Simulation summary

orthorhombic MoCoSi (molybdenum cobalt silicide) in #62 | DFT-PBEsol | formation energy: -0.55 eV/atom
triclinic BaSr$_3$Sn$_2$Te$_6$ (barium strontium tin telluride) in #1 | hybrid DFT (HSE06) | theoretical band gap: 2.02 eV
orthorhombic TaMoW$_2$Se$_8$ (tantalum molybdenum tungsten selenide) in #25 | r²SCAN+D3(BJ) | mean distance from Mo to its 6 nearest neighbours: 2.537 Å
trigonal ScPtZn intermetallic in #157, neutral interstitial carbon (C$_{i}$), 27-atom cell, from the pure elements | r²SCAN+D3(BJ) | formation energy: 1.55 eV
AlCTi$_2$ MAX phase in #194 | optB88-vdW | density of states within about 0.4 eV of the Fermi level: 0.418 states/eV per atom
triclinic Al$_6$As$_4$GaP$_3$ in #2, neutral gallium on the arsenic site (GaAs) (next to 4 Al and 2 Ga), 28-atom cell, from the pure elements | MACE-MPA-0 (machine-learned potential) | formation energy: 0.53 eV
monoclinic MgSSe$_5$Zn$_5$ in #8, substitutional lithium impurity at the zinc site (LiZn) (site 1 of 5), 1 in 15 | DFT-PBEsol | substitution energy: 0.24 eV
monoclinic Y$_2$ScZr$_3$N$_6$ (yttrium scandium zirconium nitride) in #12, (010) facet, 14.7 Å film | HISS+SOC | work function: 2.86 eV
tetragonal dititanium carbide (Ti$_2$C) in #141, substitutional tin impurity at the titanium site (SnTi), 1 in 16 | r²SCAN-L (remark: doubtful: it includes the strain energy of another functional's geometry) | substitution energy: 2.55 eV
tetragonal CdGeSe$_4$Tl$_2$(001) surface in #121, 6.7 Å film | hybrid DFT (HSE06) | electron affinity: 5.20 eV
gamma-ZrH in P42/mmc, (101) surface, 8.1 Å film | WC (remark: doubtful: it includes the strain energy of another functional's geometry) | surface energy: 1.68 J/m2
trigonal NbW$_2$ intermetallic in #164, (10$\bar{1}$0) facet, 11.7 Å film | rev-vdW-DF2 | density of states within about 0.2 eV of the Fermi level: 0.655 states/eV per atom
trigonal Br$_4$Sb$_4$SeTe$_3$ in #156 | MACE-MPA-0+D3(BJ) (machine-learned potential) | bulk modulus: 21 GPa
orthorhombic La$_2$Pt$_4$CuSi$_3$ (lanthanum platinum copper silicide) in #21, substitutional indium impurity at the silicon site (InSi) (5-fold site), 1 in 9 | DFT (r2SCAN) | lattice constant a: 6.312 Å | lattice constant b: 6.057 Å | lattice constant c: 9.798 Å | mean distance from the doped site to its 5 nearest neighbours: 2.733 Å | change in volume per atom: 2.395 %
orthorhombic Nb$_8$Fe intermetallic in #69, (010) facet, 19.4 Å film | DFT (r2SCAN) | surface energy: 2.38 J/m2
hexagonal ScCo$_6$Ge$_6$ (scandium cobalt germanide) in #191, (10$\bar{1}$1) facet, 3.8 Å film | DFT (r2SCAN) | mean distance to the nearest neighbour: 2.316 Å | distance between the film's outermost nuclei: 4.380 Å | shortest distance between two atoms: 2.241 Å
MgCd3Se2Te2 in Cmm2, Sb substituting for Cd (site 1 of 2), 1 in 12 | r²SCAN+D3(BJ) | net spin moment of the cell: 1 μB | largest spin moment on one atom: 0.328 μB
TiIrO4 in Pmn21, (010) surface, 9.1 Å film | hybrid DFT (HSE06) | theoretical band gap: 0.00 eV
Nb$_6$Ni$_7$ intermetallic, (10$\bar{1}$1) thin film, about 8 Å thick, with Zr for the outermost Nb | BEEF-vdW | density of states within about 0.2 eV of the Fermi level: 1.159 states/eV per atom
MgZn2S2Se in P3m1, neutral Zn vacancy (site 2 of 4), 48-atom cell, from the pure elements | PET-OMat-S (machine-learned potential) | formation energy: 3.46 eV
Hg2GeTe4 in Fmm2 | DFT (r2SCAN) | volume: 35.2 Å³/atom
tetragonal YPd$_5$Al$_2$ intermetallic in #139, (100) facet, 6.1 Å film | DFT (r2SCAN) | theoretical band gap: 0.00 eV
monoclinic Hf$_2$S$_3$TaTe$_3$ in #8 | HSE06+D3(BJ) (remark: doubtful: it includes the strain energy of another functional's geometry) | formation energy: -1.17 eV/atom
MgMnAu14 in P4/mmm, neutral Mg-on-Au antisite (site 3 of 5), 32-atom cell | PBEsol+DMFT | largest lasting moment of a d shell in the paramagnet: 3.913 μB | largest instantaneous moment of a d shell: 3.987 μB
CaTlBr3, In substituting for Ca in a sheet, 1 in 6 | DFT (r2SCAN) | ionization energy: 4.75 eV
rhombohedral AsLa$_4$Te$_3$ in #166, neutral tellurium vacancy (VTe) (site 1 of 2), 32-atom cell | DFT (r2SCAN) | mean outward shift of the defect site's first shell of neighbours: -0.038 Å | largest shift of a host atom: 0.082 Å
rhombohedral CGePb$_2$ in #160, substitutional nitrogen impurity at the carbon site (NC), 25% N | DFT (r2SCAN) | density of states within about 0.4 eV of the Fermi level: 0.301 states/eV per atom
A15 AuTa$_3$, substitutional copper impurity at the tantalum site (CuTa), 1 in 24 | DFT-PBEsol | density of states within about 0.4 eV of the Fermi level: 0.966 states/eV per atom
Sn2SSe3 in Cm, sheet, 1 layer | G0W0+BSE | binding energy of the lowest direct exciton: 0.665 eV
tetragonal RuPt$_5$ intermetallic in #123 | hybrid DFT (HSE06) (remark: doubtful: it includes the strain energy of another functional's geometry) | formation energy: -0.01 eV/atom
rhombohedral Ga$_4$NP$_3$ in #160, substitutional silicon impurity at the phosphorus site (SiP) (site 2 of 3), 1 in 12 | vdW-DF-C09 (remark: doubtful: it includes the strain energy of another functional's geometry) | substitution energy: 1.63 eV
cubic YAuCuIn intermetallic in #216, (110) facet, 9.5 Å film | DFT-PBEsol | density of states within about 0.2 eV of the Fermi level: 0.533 states/eV per atom